{"compound": "monoclinic La3ScSe4O4", "space_group": "C2, No. 5", "method": "r2SCAN meta-GGA", "remark": "doubtful: the cell and its end members may not have kept one structure", "formation energy referenced to the Cmce phases of ScSeO and LaSeO [meV atom⁻¹]": 26.09}
{"compound": "orthorhombic LaScSe2O2", "space_group": "Aea2, No. 41", "method": "HSE06 hybrid DFT", "remark": "doubtful: the cell and its end members may not have kept one structure", "formation energy referenced to the Cmce phases of ScSeO and LaSeO [meV atom⁻¹]": 50.52}